Formula & Case & Theory & Remark & Initial-state Zn 1s binding-energy shift (relative to its element's mean in the defect-free film) [eV] & Initial-state Zn 1s binding-energy shift (relative to the same atom without the defect) [eV] \\
\hline
low-density non-crystalline InGaZnO$_4$ (mass density 5.53 g/cm³) & Zn atom (bonded to 4 O; 3.60 Å from the defect) at an O vacancy holding two H (charge +2; as one H on metal and a hydroxyl; the missing O was bonded to 2 In and 2 Zn; nearest metals In at 1.9 Å, In at 2.1 Å, Zn at 2.4 Å, Zn at 3.1 Å and Ga at 3.6 Å) & r2SCAN meta-GGA & not checked against measurements; a learned potential made the glass; without the cell's charged background, about 0.2 eV higher per unit of positive charge; with the core hole its sign may differ & 0.58 & 0.22 \\